r²SCAN+rVV10+SOC gives monoclinic potassium lithium hafnium sulfide K$_{2}$Li$_{2}$HfS$_{4}$ [No. 12] (+1.12% shear, axes [010] and [001]) (remark: doubtful) an orientationally averaged effective hole mass (harmonic average) of 0.755 mₑ.
rev-vdW-DF2 gives 1T-HfS2 [P-3m1] (+2% uniaxial strain along [0001], other dimensions held) an orientationally averaged effective hole mass (harmonic average) of 0.751 mₑ, an energy relative to the unstrained structure of 0.762 meV atom⁻¹ and a σ$_{uniaxial}$ (tensile > 0) of 0.677 GPa.
rev-vdW-DF2 gives trigonal elemental sulfur (S) [No. 154] (under an applied pressure of 1 GPa) an orientationally averaged effective hole mass (harmonic average) of 1.428 mₑ.
r²SCAN gives orthorhombic HfSn$_{2}$SiO$_{8}$ [No. 47] an orientationally averaged effective hole mass (harmonic average) of 2.045 mₑ.
PBEsol gives Mg2MoO5 [Cmcm] an orientationally averaged effective hole mass (harmonic average) of 1.755 mₑ.
GLLB-SC gives MgBeZn4S6 [Cm] an orientationally averaged effective hole mass (harmonic average) of 0.625 mₑ.
PBEsol predicts that SnGa4S7 [Pc] has an orientationally averaged effective hole mass (harmonic average) of 1.245 mₑ.
r²SCAN predicts that CaLaAlS4 [P21/m] has an orientationally averaged effective hole mass (harmonic average) of 0.675 mₑ.
HSE06 predicts that ZnPtF6 [P-31c] (remark: doubtful) has an orientationally averaged effective hole mass (harmonic average) of 5.253 mₑ.
LDA gives rhombohedral CB$_{4}$Cl$_{6}$O [No. 160] (remark: doubtful: the result may have an error that comes from the set-up or the analysis) an orientationally averaged effective hole mass (harmonic average) of 4.612 mₑ.
r²SCAN gives AgCd2GaS4 [I-42m] an orientationally averaged effective hole mass (harmonic average) of 0.549 mₑ.
r²SCAN gives LiFeS2 [I-42d] an orientationally averaged effective hole mass (harmonic average) of 1.089 mₑ and a maximum site-projected spin moment of 3.507 Bohr magnetons.
WC gives rocksalt rubidium fluoride [No. 225] (remark: doubtful) an orientationally averaged effective hole mass (harmonic average) of 2.745 mₑ.
mBJ gives tetragonal gold aluminum tin selenide AuAlSnSe$_{4}$ [No. 82] (remark: doubtful) an orientationally averaged effective hole mass (harmonic average) of 1.674 mₑ.
PBEsol predicts that tetragonal copper gallium aluminum sulfide Cu$_{2}$GaAlS$_{4}$ [No. 82] (uniaxial strain ε = -3% along [110]) has an orientationally averaged effective hole mass (harmonic average) of 0.533 mₑ, an energy relative to the unstrained structure of 5.413 meV atom⁻¹ and a σ$_{uniaxial}$ (tensile > 0) of -3.084 GPa.
SCAN+rVV10 gives orthorhombic Ga$_{3}$N$_{2}$P [No. 36] an orientationally averaged effective hole mass (harmonic average) of 0.390 mₑ.